Computed values

AlAu2InSr (I-4m2) / DFT-r2SCAN / interband ε2 at 3 eV 7.6 / interband ε2 at 5 eV 4.9
Ti5RhPt2 (P-4m2) / DFT-r2SCAN / interband ε2 at 0.5 eV 78 / interband ε2 at 0.75 eV 56 / interband ε2 at 1 eV 51 / interband ε2 at 1.25 eV 40 / interband ε2 at 1.5 eV 33 / interband ε2 at 2 eV 25
MnNiRhSn (F-43m) / DFT-r2SCAN / interband ε2 at 0.5 eV 14 / interband ε2 at 0.75 eV 8.6 / interband ε2 at 1 eV 6.4 / interband ε2 at 1.25 eV 7.0 / interband ε2 at 1.5 eV 8.6 / interband ε2 at 2 eV 12
Fe2GeMn2SiTi2 (P-4m2) / DFT-r2SCAN / interband ε2 at 3 eV 17 / interband ε2 at 5 eV 10
Zr3Ag5 (P4/mmm) / DFT-r2SCAN / interband ε2 at 0.5 eV 102 / interband ε2 at 0.75 eV 70 / interband ε2 at 1 eV 50 / interband ε2 at 1.25 eV 39 / interband ε2 at 1.5 eV 31 / interband ε2 at 2 eV 22
SbSr (P63/mmc) / r2SCAN+rVV10 / interband ε2 at 0.5 eV 0.00 / interband ε2 at 0.75 eV 0.01 / interband ε2 at 1 eV 0.06 / interband ε2 at 1.25 eV 0.10 / interband ε2 at 1.5 eV 0.14 / interband ε2 at 2 eV 2.8
Th4SiPTe2 (P2/m) / r2SCAN+rVV10 / interband ε2 at 3 eV 8.0 / interband ε2 at 5 eV 12
AsCHfV (P-3m1) / DFT-r2SCAN / interband ε2 at 3 eV 11 / interband ε2 at 5 eV 8.9